First-principles data

| crystal | space group | case | functional | remark | result |
|---|---|---|---|---|---|
| triclinic Cu₅NbO₄ | P1 | - | r²SCAN | - | formation energy per atom -1.19 eV atom⁻¹ |
| trigonal Cu₃NbTe₄ | P3m1 | - | HSE | - | computed electronic band gap 0.00 eV |
| rhombohedral ordered Hg₀.₅Cd₀.₅O | R3̄m | - | the relaxation of a second structure type (r2SCAN+rVV10) | - | DFT bandgap difference (chalcopyrite minus original structure) -0.87 eV; volume change on transformation to the chalcopyrite structure 4.1 % |
| cubic RbBaLuSeO₆ | F4̄3m | - | r²SCAN | - | average volume per atom 13.2 A^3/atom |
| cristobalite-type BAsO₄ | - | - | r2SCAN+rVV10 | - | formation energy per atom -1.87 eV atom⁻¹ |
| triclinic MnAl₃Ge | P1̄ | treated as non-magnetic | r²SCAN | - | formation energy per atom 0.05 eV atom⁻¹ |
| orthorhombic Mn₅PtAs₂ | Amm2 | - | r2SCAN+rVV10 | the magnetic order is undecided | largest site-resolved magnetic moment 4.04 μB; saturation magnetization 0.34 T; magnitude of the spin polarization at the Fermi level 48 %; energy advantage of parallel spin alignment over the best alternative arrangement -183 meV per magnetic atom |
| orthorhombic TaNiB | Pnma | (001) slab, treated as non-magnetic | r²SCAN | - | γ_surf 3.47 J/m2 |
| triclinic BaV₄O₁₀·4H₂O | P1̄ | - | r2SCAN+U | - | average volume per atom 10.5 A^3/atom |
| tetragonal Ni₃Pd₄Ag | P4/mmm | double counting: fixed, bands: pbesol, kelvin: 600 | PBEsol+DMFT at 600 K with a fixed double counting, paramagnetic | - | gap in the paramagnetic DMFT spectral function 0.0 eV; DMFT mass enhancement 2.21; DMFT Sommerfeld coefficient per mole of formula units 94.3 mJ/(mol K²); largest persistent on-site moment along one axis in the paramagnetic DMFT solution 0.63 μB; largest single-axis instantaneous local moment from dynamical mean-field theory 1.07 μB |
| BaYCuO3 | C2/c | - | r²SCAN | - | formation energy per atom -2.64 eV atom⁻¹ |
| orthorhombic NaCuHfS₃ | Cmcm | (011) slab | r²SCAN | - | γ_surf 0.46 J/m2 |
| monoclinic ZnGeSb₂ | P2₁/m | - | r2SCAN+rVV10 | - | net magnetization 0.00 Bohr magnetons per atom |
| monoclinic GeNbO | C2 | - | r²SCAN | - | formation energy per atom -1.44 eV atom⁻¹ |
| monoclinic Pd₅Ge | C2/m | - | PBEsol+DMFT at 600 K with a fixed double counting, paramagnetic | - | gap in the paramagnetic DMFT spectral function 0.0 eV; DMFT mass enhancement 1.06; DMFT Sommerfeld coefficient per mole of formula units 6.0 mJ/(mol K²); largest single-axis instantaneous local moment from dynamical mean-field theory 0.69 μB; largest persistent on-site moment along one axis in the paramagnetic DMFT solution 0.02 μB |
| monoclinic Sr₂YSnN₃ | P2₁/m | - | r²SCAN | - | formation energy per atom -0.97 eV atom⁻¹ |